First-principles data

formula, space group, system, method, remark, result, experiment
Mg3Zn4S6Se, "P1, No. 1", "neutral V_{Mg} center (site 1 of 3), 28-atom supercell, referenced to the pure elements", SevenNet-l3i5+D3(BJ) (machine-learned potential), -, defect formation enthalpy ΔHf 5.47 eV, -
TiZrC2, "P4/mmm, No. 123", "(1 1 0) surface, film thickness 11.4 Å", DFT-PBE, -, surface energy γ 1.46 J/m², -
NbWO4, Cmmm, "(100) surface, 6.9 Å film", DFT (LDA), -, mean density of states in a window of roughly ±0.2 eV centred on EF 0.730 states/eV per atom, -
TaVSe8, "P422, No. 89", -, DFT-PBEsol, -, volume 21.2 Å3/atom, -
NbS2Cl2, "C2/m, No. 12", -, PBE+D3(BJ), -, calculated minimum direct band gap 1.331 eV, -
Sr2HfSiO6, Fm-3m, "(110) surface, 5.5 Å film", DFT-PBEsol, -, ionization potential (IP) 4.82 eV, -
NbWGe2Si2, "C2/m, No. 12", -, rVV10, doubtful: it includes the strain energy of another functional's geometry, formation energy per atom -0.11 eV per atom, -
NaLiCl2, "R-3m, No. 166", -, DFT-PBE, doubtful: it includes the strain energy of another functional's geometry, formation energy per atom -1.83 eV per atom, -
TiSe, Pnma, -, DFT-PBE, doubtful: it includes the strain energy of another functional's geometry, formation energy per atom -1.10 eV per atom, "TiSe (phase not stated): formation enthalpy -222 kJ/mol (298.15 K, provisional value, uncertainty 42 kJ/mol, phase homogeneity range uncertain, calorimetry)"
YCuTe2, "P3m1, No. 156", "(11-20) surface, film thickness 8.6 Å", PET-OMat-S (machine-learned potential), -, surface energy γ 0.42 J/m², -
Sn4S5Se3, "Cm, No. 8", -, PBE+D3(BJ), -, volume 23.8 Å3/atom, -
alpha-ZrNI, -, "free-standing 2D crystal, 2-layer-thick film", PBE+D3(BJ), -, conduction band minimum below the vacuum level 4.50 eV, -
In2SeS, "P-3m1, No. 164", "free-standing 2D crystal, 3-layer-thick film", DFT (LDA), -, calculated minimum direct band gap 0.852 eV, -
ZrTi2N2O, I4mm, "(110) surface, 6.6 Å film", DFT-PBE, -, mean density of states in a window of roughly ±0.2 eV centred on EF 0.429 states/eV per atom, -
Nb2CAl, "R-3m, No. 166", "P_{C} center, 1 out of 7", DFT-PBE, -, mean density of states in a window of roughly ±0.4 eV centred on EF 0.592 states/eV per atom, -
TiAg3, Pm-3m, -, DFT-PBEsol, -, lattice parameter a 4.080 Å, -